First-principles data

Formula	Space group	Functional	Remark	Result
Zr6ZnGa5	Immm, orthorhombic	r²SCAN	-	DOS(EF) 0.65 per eV per atom
YPd4P2	Cmmm, orthorhombic	r²SCAN	-	reflectivity for light of wavelength 450 nm 46 %; reflectivity for light of wavelength 550 nm 52 %; reflectivity for light of wavelength 633 nm 56 %; reflectivity for light of wavelength 650 nm 56 %
YRhGe3	Pmn2_1, orthorhombic	r²SCAN	-	average Bader charge of Y 1.71 e; average Bader charge of Rh -0.93 e; average Bader charge of Ge -0.26 e
RbTmZnTe3	Cmcm	HSE	4f levels left out	computed band gap Eg 2.09 eV
Ca5Si2As	I4/mcm, tetragonal	r²SCAN	-	bulk modulus B 45 GPa
C14H17N5OS2Zn	P-1, triclinic	r2SCAN+rVV10	-	shortest C–H bond length 1.08 Å; shortest C–N bond length 1.18 Å; shortest C–O bond length 1.42 Å; shortest C–S bond length 1.61 Å; shortest Zn–N bond length 1.93 Å
TlCaBiO4	Imma, orthorhombic	r2SCAN shifted to the HSE06 gap	-	static index of refraction (electronic only) 2.20; ε∞ 4.86; real part of the complex refractive index at 589 nm 2.33; double refraction at long wavelengths 0.020; refractive-index anisotropy at 589 nm 0.050; E_onset (direct absorption, α = 1/μm) 2.70 eV
ScRu2RhGa4	R-3m	r²SCAN	-	DOS(EF) 0.27 per eV per atom